First-principles data

At the DFT (PBE) level, orthorhombic CoCu2Sn in Pmmn shows an electronic DOS in a window of about ±0.2 eV centered on the Fermi energy of 0.678 states/eV per atom. According to DFT (PBE), MnP-type platinum monogermanide (sheared by +2.25% between the [001] and [010] axes) has an electronic DOS in a window of about ±0.2 eV centered on the Fermi energy of 0.248 states/eV per atom. At the DFT (r2SCAN) level, orthorhombic TiWCN in Pmm2 shows an electronic DOS in a window of about ±0.2 eV centered on the Fermi energy of 0.607 states/eV per atom and a ⟨v_F⟩ of 2.560 10⁵ m/s. According to DFT (LDA), trigonal Ge2Pb3C3Sn2 in P3m1 has an electronic DOS in a window of about ±0.2 eV centered on the Fermi energy of 0.459 states/eV per atom. According to DFT (PBE), tetragonal MoMnN in I-4m2 has an electronic DOS in a window of about ±0.2 eV centered on the Fermi energy of 0.576 states/eV per atom, a near-E_F spin polarization of 28.34 % and a largest single-site spin moment (m_max) of 2.494 Bohr magnetons. According to DFT (PBEsol), trigonal carborundum in P3m1 has an electronic DOS in a window of about ±0.2 eV centered on the Fermi energy of 0.309 states/eV per atom. At the DFT (PBEsol) level, orthorhombic LiLaMgAs2 in Pmmm (external pressure of 5 GPa) (remark: doubtful) shows an electronic DOS in a window of about ±0.2 eV centered on the Fermi energy of 0.331 states/eV per atom. According to DFT (PBEsol), orthorhombic Sr2Cu2SiGe in Pmm2 has an electronic DOS in a window of about ±0.2 eV centered on the Fermi energy of 0.574 states/eV per atom. At the DFT (r2SCAN) level, tetragonal Ta2Cu in P4/mmm shows an electronic DOS in a window of about ±0.2 eV centered on the Fermi energy of 0.603 states/eV per atom and a ⟨v_F⟩ of 4.620 10⁵ m/s. According to PBE+D3(BJ), cubic Ag2CdPb in F-43m has an electronic DOS in a window of about ±0.2 eV centered on the Fermi energy of 0.345 states/eV per atom and a ⟨v_F⟩ of 10.88 10⁵ m/s. At the DFT (r2SCAN) level, trigonal Ge2Au2Te5 in P-3m1 (same cell size and shape as Ge2Sc2Te5) shows an electronic DOS in a window of about ±0.2 eV centered on the Fermi energy of 0.569 states/eV per atom. At the DFT (LDA) level, trigonal W2SnS6 in P3m1 (sheared by +2.25% between the [1-100] and [11-20] axes) shows an electronic DOS in a window of about ±0.2 eV centered on the Fermi energy of 0.151 states/eV per atom, an elastic strain energy of 1.998 meV per atom and a shear stress σ_s of 1.577 GPa. According to DFT (PBE), rhombohedral HfTi2V2N5 in R3m has an electronic DOS in a window of about ±0.2 eV centered on the Fermi energy of 0.594 states/eV per atom. According to DFT (PBE), PtBi2 in P31m has an electronic DOS in a window of about ±0.2 eV centered on the Fermi energy of 0.402 states/eV per atom. At the rev-vdW-DF2 level, tetragonal Cd3BN3 in P4/mmm (+1% [100] uniaxial strain) shows an electronic DOS in a window of about ±0.2 eV centered on the Fermi energy of 0.083 states/eV per atom. According to PBE+D3(BJ), orthorhombic B2NAs in Cmm2 (same cell size and shape as B2NP) has an electronic DOS in a window of about ±0.2 eV centered on the Fermi energy of 0.044 states/eV per atom.